DFT results

silicon diffusion via Si⁰-Si²⁺-O at the model A SiO2/Si(001) interface (entry 7, Si-Si bond length 2.40 Å, Si-O-Si bond angle 136°) was studied in HSE06 (VASP, on a learned potential's structure, mesh: 2), where its defect formation energy E_form, taking the atom in crystalline silicon as the reference equals 3.31 eV.